Calculated properties

| Compound | Space group | Case | Theory | Remark | Activation energy for C-vacancy-mediated diffusion at equilibrium under Hf-rich conditions, referenced to the most stable site [eV] | Equilibrium activation energy for diffusion by the C vacancy mechanism, relative to its most stable site (C-rich limit) [eV] |
|---|---|---|---|---|---|---|
| HfC | Fm$\bar{3}$m | ruthenium impurity atoms dissolved, rich limits from the elemental reference phases or the onset of spontaneous vacancy formation, neglecting secondary compound phases | r²SCAN | this method missed its lab check | 4.31 | 8.65 |